Simulation summary

compound; system; functional; remark; result
AlMe2Cl adsorbed on bare diamond(100), with symmetric dimers (2×1); coverage 0.99 per nm², intact; ωB97M-V//r²SCAN+rVV10; "the same calculation in r2SCAN+rVV10 missed its lab check; partly dissociated, with a bond stretched by over 18%; counts from the monomer, though the vapour can be largely dimers; at best metastable, as a reacted form is lower in r2SCAN+rVV10"; adsorption energy (negative if bound) -1.44 eV
SiCl₂/m-ZrO₂(-111) (clean surface); coverage 0.75 per nm², intact; RPBE-D3//r²SCAN+rVV10; not checked against measurements; adsorption energy (negative if bound) -2.44 eV
Al(CH3CH(CH2)CH3)3 adsorbed on Al-terminated RuAl(100) precovered with 22.3 Ru per nm²; 1.61 nm² cell; r²SCAN+rVV10//rev-vdW-DF2; "the same calculation in rev-vdW-DF2 missed its lab check on clean surfaces; a bond is so stretched that an adsorbate may be little more than its pieces; may include the slab's own magnetism; an adsorbed state may be short-lived; it may split as it lands; the search may have missed a lower arrangement of the layer"; "adsorption energy E_ads (negative = bound) -4.34 eV; weakening of adsorption relative to the clean surface (positive if weaker) -2.52 eV"
ZnEt2 adsorbed on GaAs(110), with one OH on each top Ga and one H on each top As; coverage 0.74 per nm², intact; rev-vdW-DF2//r²SCAN+rVV10; "not checked against measurements; the surface is metastable, as it has a lower form"; adsorption energy (negative if bound) -0.65 eV
CO₂ on an unpassivated rutile SnO₂(110) surface; coverage 0.78 per nm², intact; r²SCAN+rVV10; depends on the slab's thickness; adsorption energy (negative if bound) -0.80 eV
AlH₂(acac)/Co(0001) adsorption system; acac: acetylacetonate; RPBE//rev-vdW-DF2; "the same calculation in rev-vdW-DF2 missed its lab check; some starts fell apart, so it may be short-lived"; "adsorption energy E_ads (negative = bound) 0.18 eV; formation energy relative to Al(s), CH₄(g), H₂O(g) and H₂(g) 5.37 eV"
SiMe3(NMe2) adsorbed on Ge(100)-(2×1), with one SH and one H on each dimer, and every SH on the same side of the row; coverage 0.78 per nm², intact; r²SCAN+rVV10; "not checked against measurements; at best metastable, as a reacted form is lower in r2SCAN+rVV10"; adsorption energy (negative if bound) -0.55 eV
adsorbed SiH₃N(CH₃)₂ on the Si-terminated (111) surface of C54-phase TiSi₂ at a N(CH₃)₂ precoverage of 3.7 nm⁻²; 1.36 nm² cell; optB88-vdW//rev-vdW-DF2; "the same calculation in rev-vdW-DF2 missed its lab check on clean surfaces; an adsorbed state may be short-lived; it may split as it lands"; adsorption energy E_ads (negative = bound) -0.55 eV
SiH3CH3 adsorbed on Ni-terminated δ-Ni2Si(100) (axes b < a < c) precovered with 2.9 PF3 per nm²; 1.05 nm² cell; optB88-vdW//rev-vdW-DF2; "the same calculation in rev-vdW-DF2 missed its lab check on clean surfaces; it may split as it lands"; "adsorption energy E_ads (negative = bound) -1.60 eV; weakening of adsorption relative to the clean surface (positive if weaker) 0.07 eV"
adsorbed cyclic CH₂CH₂CH₂CH₂CH₂CH₂ on the Ti₅Si₃(0001) surface exposing both Si and Ti; -; RPBE//rev-vdW-DF2; "the same calculation in rev-vdW-DF2 missed its lab check; the program warned about an electronic state"; "adsorption energy E_ads (negative = bound) 0.27 eV; formation energy referenced to gas-phase CH₄ and H₂ 4.98 eV"
SiH2I2 adsorbed on bare bixbyite In2O3(111); coverage 0.56 per nm², intact; ωB97M-V//r²SCAN+rVV10; "not checked against measurements; at best metastable, as a reacted form is lower in r2SCAN+rVV10"; adsorption energy (negative if bound) -1.05 eV
CH₃ on dmap-precovered (2.2 nm⁻²) Al-terminated θ-CuAl₂(001); 1.83 nm² cell, dmap: 1-dimethylamino-2-propoxide; optB88-vdW//rev-vdW-DF2; "the same calculation in rev-vdW-DF2 missed its lab check on clean surfaces; the surface itself rearranges"; adsorption energy E_ads (negative = bound) -2.25 eV